Cr3 In1 Mg2 S8 in R-3m
functional: DFT (r2SCAN)
ΔEf: -1.18 eV/atom

Ba2AgP3 in Fmmm
functional: hybrid DFT (HSE06)
calculated band-gap energy: 0.00 eV

Ba3 Pd3 Sn1 in Cmcm, recoil-free γ-ray resonance absorption by tin-119
functional: DFT (r2SCAN)
Sn isomer shift δ (vs. CaSnO3 or SnO2): 1.84 mm/s
quadrupolar splitting for Sn: 0.63 mm/s
principal component of the electric field gradient at the tin site: -7.28 ×10²¹ V/m²
EFG asymmetry parameter η at the Sn site: 0.52

Hf1 Li2 S3 in C2/c
functional: DFT (r2SCAN)
ΔEf: -1.72 eV/atom

Li1 Ru2 Sc3 in P4/mmm
functional: DFT (r2SCAN)
ΔEf: -0.45 eV/atom

Br8 K1 Pa1 Tl2 in P2/m
functional: r2SCAN+rVV10 shifted to the HSE06 gap
calculated absorption onset relative to the band gap: 0.28 eV
optical absorption edge at 10 μm⁻¹ (direct transitions only): 2.89 eV
α_dir(589 nm): 0.020 per μm
theoretical maximum power conversion efficiency of a 0.5 μm thick solar cell from direct absorption: 13.0 %

C15H10N2OS in P-1
functional: r2SCAN+rVV10
calculated band-gap energy: 2.35 eV

C15H8BrCl2FO in Pc
functional: r2SCAN+rVV10
C 2p orbital occupancy per atom: 2.7
occupied C 2p band center relative to the valence band maximum: -4.88 eV
H 1s orbital occupancy per atom: 0.7
occupied H 1s band center relative to the valence band maximum: -5.64 eV
O 2p orbital occupancy per atom: 4.5
occupied O 2p band center relative to the valence band maximum: -3.43 eV

Ta6NiSn2 in P-62m
functional: DFT (r2SCAN)
ε2^inter(0.5 eV): 74
ε2^inter(0.75 eV): 41
ε2^inter(1 eV): 34
ε2^inter(1.25 eV): 35
ε2^inter(1.5 eV): 31
ε2^inter(2 eV): 22

Ga1 Mg1 O4 V1 in P4122
functional: r2SCAN+U
elastic stiffness constant C11: 348 GPa
elastic stiffness constant C12: 98.6 GPa
elastic stiffness constant C13: 140 GPa
elastic stiffness constant C33: 287 GPa
elastic stiffness constant C44: 103 GPa
elastic stiffness constant C66: 74.4 GPa

Au1 Ni1 Zn6 in P4/mmm
functional: DFT (r2SCAN)
3d-projected local density of states at the Fermi level per eV per nickel atom: 0.38
5d-projected local density of states at the Fermi level per eV per gold atom: 0.045
3d-projected local density of states at the Fermi level per eV per zinc atom: 0.005

Ac2 N6 Np1 Pa1 in P21/c
functional: DFT (r2SCAN)
Pa 5f orbital occupancy per atom: 1.7
occupied Pa 5f band center relative to the valence band maximum: -1.77 eV
Np 6d orbital occupancy per atom: 1.9
occupied Np 6d band center relative to the valence band maximum: -3.36 eV
Np 5f orbital occupancy per atom: 3.7
occupied Np 5f band center relative to the valence band maximum: -1.95 eV